First-principles data

| crystal | symmetry | theory | result |
|---|---|---|---|
| W2FePt | P4/mmm | DFT-r2SCAN | PDOS(EF) of tungsten 5d orbitals per eV per atom of W 0.54; PDOS(EF) of iron 3d orbitals per eV per atom of Fe 0.36; PDOS(EF) of platinum 5d orbitals per eV per atom of Pt 0.25 |
| NbPt2 | Immm | DFT-r2SCAN | PDOS(EF) of niobium 4d orbitals per eV per atom of Nb 0.80; PDOS(EF) of platinum 5d orbitals per eV per atom of Pt 0.28 |
| LaPd2Ge2 | P4/nmm | DFT-r2SCAN | PDOS(EF) of lanthanum 5d orbitals per eV per atom of La 0.75; PDOS(EF) of lanthanum 4f orbitals per eV per atom of La 0.095; PDOS(EF) of palladium 4d orbitals per eV per atom of Pd 0.31; PDOS(EF) of germanium 4s orbitals per eV per atom of Ge 0.059; PDOS(EF) of germanium 4p orbitals per eV per atom of Ge 0.49 |
| Ba2MgAg3Sb4 | P-4m2 | r2SCAN+rVV10 | PDOS(EF) of barium 5d orbitals per eV per atom of Ba 0.054; PDOS(EF) of silver 4d orbitals per eV per atom of Ag 0.025; PDOS(EF) of antimony 5s orbitals per eV per atom of Sb 0.021; PDOS(EF) of antimony 5p orbitals per eV per atom of Sb 0.17 |
| SrPdCuZn2 | Imm2 | DFT-r2SCAN | PDOS(EF) of strontium 4d orbitals per eV per atom of Sr 0.57; PDOS(EF) of palladium 4d orbitals per eV per atom of Pd 0.16; PDOS(EF) of copper 3d orbitals per eV per atom of Cu 0.093; PDOS(EF) of zinc 3d orbitals per eV per atom of Zn 0.008 |
| Y3Ni11Ge4 | P6_3/mmc | DFT-r2SCAN | PDOS(EF) of yttrium 4d orbitals per eV per atom of Y 0.59; PDOS(EF) of nickel 3d orbitals per eV per atom of Ni 0.87; PDOS(EF) of germanium 4s orbitals per eV per atom of Ge 0.047; PDOS(EF) of germanium 4p orbitals per eV per atom of Ge 0.47 |
| Co2Pt3 | I4/mmm | DFT-r2SCAN | PDOS(EF) of cobalt 3d orbitals per eV per atom of Co 0.97; PDOS(EF) of platinum 5d orbitals per eV per atom of Pt 0.35 |
| SnP4 | P21/c | DFT-r2SCAN | PDOS(EF) of tin 5s orbitals per eV per atom of Sn 0.040; PDOS(EF) of tin 5p orbitals per eV per atom of Sn 0.21; PDOS(EF) of phosphorus 3p orbitals per eV per atom of P 0.11 |
| La5Co5Ga | Cmcm | DFT-r2SCAN | PDOS(EF) of lanthanum 5d orbitals per eV per atom of La 0.66; PDOS(EF) of lanthanum 4f orbitals per eV per atom of La 0.082; PDOS(EF) of cobalt 3d orbitals per eV per atom of Co 0.53; PDOS(EF) of gallium 4s orbitals per eV per atom of Ga 0.034; PDOS(EF) of gallium 4p orbitals per eV per atom of Ga 0.46 |
| Zr6C3O2 | C2/m | DFT-r2SCAN | PDOS(EF) of zirconium 4d orbitals per eV per atom of Zr 0.41; PDOS(EF) of carbon 2p orbitals per eV per atom of C 0.071; PDOS(EF) of oxygen 2p orbitals per eV per atom of O 0.065 |
| LaMg2Al9 | R-3m | DFT-r2SCAN | PDOS(EF) of lanthanum 5d orbitals per eV per atom of La 0.90; PDOS(EF) of lanthanum 4f orbitals per eV per atom of La 0.14; PDOS(EF) of aluminum 3p orbitals per eV per atom of Al 0.32 |
| Ca6Tl5Sn | Cmmm | DFT-r2SCAN | PDOS(EF) of calcium 3d orbitals per eV per atom of Ca 0.29; PDOS(EF) of thallium 6s orbitals per eV per atom of Tl 0.054; PDOS(EF) of thallium 6p orbitals per eV per atom of Tl 0.52; PDOS(EF) of tin 5s orbitals per eV per atom of Sn 0.040; PDOS(EF) of tin 5p orbitals per eV per atom of Sn 0.56 |
| Mg4Pt2In3 | C2/m | DFT-r2SCAN | PDOS(EF) of platinum 5d orbitals per eV per atom of Pt 0.15; PDOS(EF) of indium 5s orbitals per eV per atom of In 0.053; PDOS(EF) of indium 5p orbitals per eV per atom of In 0.41 |
| FePd2Pt5 | I4/mmm | DFT-r2SCAN | PDOS(EF) of iron 3d orbitals per eV per atom of Fe 0.30; PDOS(EF) of palladium 4d orbitals per eV per atom of Pd 0.78; PDOS(EF) of platinum 5d orbitals per eV per atom of Pt 0.77 |
| Ti3RuTe6 | R-3 | DFT-r2SCAN | PDOS(EF) of titanium 3d orbitals per eV per atom of Ti 0.82; PDOS(EF) of ruthenium 4d orbitals per eV per atom of Ru 0.48; PDOS(EF) of tellurium 5s orbitals per eV per atom of Te 0.010; PDOS(EF) of tellurium 5p orbitals per eV per atom of Te 0.093 |
| BaAg5Cd | I-4m2 | DFT-r2SCAN | PDOS(EF) of barium 5d orbitals per eV per atom of Ba 1.12; PDOS(EF) of silver 4d orbitals per eV per atom of Ag 0.046; PDOS(EF) of cadmium 4d orbitals per eV per atom of Cd 0.014 |